r2SCAN meta-GGA predicts that the (101) surface of Y3Ge2 (P4/mbm) (3.7 Å film) has a work function φ of 3.05 eV. BEEF-vdW predicts that a hafnium substitutional on zirconium in Al3FeZr2 (R-3m) (1-in-8 replacement) (remark: doubtful: it includes the strain energy of another functional's geometry) has an energy of substitution of 0.13 eV. HSE06 hybrid DFT gives NaSr3Be3B3O9F4 (R3m) a calculated largest Eg near the Fermi energy of 6.699 eV and a calculated ε(lowest unoccupied) − ε(highest occupied) of 6.699 eV. HSE06 hybrid DFT gives a germanium substitutional on tin (site 1 of 2) in Sn2ReMoS8 (P1) (1-in-6 replacement) a D(E) averaged from about 0.4 eV below to about 0.4 eV above EF of 0.194 states/eV per atom. r2SCAN meta-GGA gives LaNi2BiSb (P4/nmm) a D(E) averaged from about 0.2 eV below to about 0.2 eV above EF of 0.473 states/eV per atom. HSE06 hybrid DFT predicts that a bromine substitutional on phosphorus in zinc-blende AlP (6.25% Br doping) has a calculated largest Eg near the Fermi energy of 1.603 eV and a calculated ε(lowest unoccupied) − ε(highest occupied) of 0.000 eV. Experiment gives undoped AlP (F-43m) a band gap of 2.45 eV (300 K, indirect). SOGGA predicts that the (10-10) surface of MgLa3Al2 (P-3m1) (9.3 Å film) (remark: doubtful: it includes the strain energy of another functional's geometry) has an E_surf of 1.06 J m-2. DFT (PBEsol) predicts that the (11-20) surface of CsBiSTe (R3m) (10.9 Å film) has a calculated smallest valence-to-conduction band gap at the same k-point of 1.189 eV. DFT (PBEsol) gives the (100) facet of Ni6SbTe2 (I4mm) (d_slab = 5.6 Å) (remark: doubtful: the cells may differ in a second way, such as a distortion that only some of them made, so their differences needn't come from the stated change) a work function φ of 4.59 eV. PET-MAD-S 1.6 (machine-learned potential) predicts that Mo5W4Nb (P4/mmm) (remark: without LO-TO splitting) has an ω_max(Γ) of 243 cm-1. DFT-LDA predicts that a neutral nitrogen-site vacancy (site 1 of 4) in ordered Y3Sc0.5Ga0.5N4 (P2/m) (32-site supercell) has a calculated largest Eg near the Fermi energy of 0.305 eV and a calculated ε(lowest unoccupied) − ε(highest occupied) of 0.000 eV. HISS gives the (001) facet of CoTeO3 (Pnma) (d_slab = 7.9 Å) (remark: not the ground state) an ionization potential of 7.05 eV. rev-vdW-DF2 predicts that the (100) facet of WTi5Ge2Si2 (Cmmm) (d_slab = 3.5 Å) (remark: doubtful: it includes the strain energy of another functional's geometry) has an E_surf of 1.94 J m-2. r2SCAN+D4 predicts that Ga2Se5 (C2/m) has an E_form of -0.46 eV/atom. HSE06 hybrid DFT predicts that a ruthenium substitutional on rhodium in RhNaK2F6 (Fm-3m) (1-in-4 replacement) (remark: doubtful) has a calculated largest Eg near the Fermi energy of 2.720 eV. optPBE-vdW predicts that a neutral rhodium-on-aluminum antisite defect (next to 5 Al) in Al6RhBa (P4/mmm) (32-site supercell) has a D(E) averaged from about 0.4 eV below to about 0.4 eV above EF of 0.459 states/eV per atom. DFT-LDA predicts that a neutral nickel-on-silver antisite defect in Al2AgNi (P4/mmm) (32-site supercell) has a D(E) averaged from about 0.4 eV below to about 0.4 eV above EF of 0.303 states/eV per atom. HSE06 hybrid DFT predicts that a vanadium substitutional on chromium in Cr4NbHf (F-43m) (1-in-16 replacement) has an energy of substitution of -1.39 eV. r2SCAN+rVV10 gives the (110) facet of CrNaCs2F6 (Fm-3m) (d_slab = 12.2 Å) a calculated energy gap of 2.88 eV. HSE06+D3 gives a sheet of Pt3SeS5 (Cm) (1 layer) a calculated energy gap of 2.53 eV. r2SCAN meta-GGA gives a neutral Ba vacancy in Ba2AuN2 (P-1) (30-atom cell, from the pure elements) a defect formation enthalpy ΔHf of 2.90 eV. r2SCAN+rVV10 predicts that the (100) surface of Cs2AuMnBr6 (I4/mmm) (15.4 Å film) (remark: doubtful: it includes the strain energy of another functional's geometry) has an E_surf of 0.21 J m-2. HSE06 hybrid DFT predicts that the (010) facet of GaBiO3 (Pmc21) (d_slab = 5.9 Å) has an E_surf of 0.99 J m-2. DFT (PBEsol) gives the (110) facet of GaZnSc2 (Fm-3m) (d_slab = 9.3 Å) a work function φ of 3.88 eV. r2SCAN meta-GGA predicts that a neutral palladium-site vacancy in BiPdTi6 (Pm-3) (32-site supercell) has a D(E) averaged from about 0.4 eV below to about 0.4 eV above EF of 1.146 states/eV per atom. MACE-MPA-0 (machine-learned potential) predicts that AlFeMnW (F-43m) has a volume per atom of 12.7 Å³/atom. HSE06 hybrid DFT gives the (110) facet of ordered Cd0.5Hg0.5S (I-42d) (d_slab = 8.3 Å) an ionization potential of 6.34 eV. mTASK gives La2YScO6 (R3) a hole effective mass (harmonic mean over directions) of 1.504 m0. DFT-LDA predicts that the (001) facet of Sn3InAg (C2/m) (d_slab = 11.6 Å) has a calculated energy gap of 0.00 eV. HSE06 hybrid DFT gives Tl2SiSe3 (P-1) a calculated largest Eg near the Fermi energy of 2.367 eV and a calculated ε(lowest unoccupied) − ε(highest occupied) of 2.367 eV. Experiment gives Tl2SiSe3 (phase not stated) a band gap of 2.1 eV. PBEsol+DMFT gives Fe substituting for In in rock-salt InP (Fm-3m) (6.25% Fe) a maximum long-time d-shell magnetic moment in the paramagnetic phase of 0.581 Bohr magnetons and a largest instantaneous d-shell moment m_inst of 1.756 Bohr magnetons. r2SCAN meta-GGA gives InAu3Pd3Sb (Pm) an E_form of -0.25 eV/atom.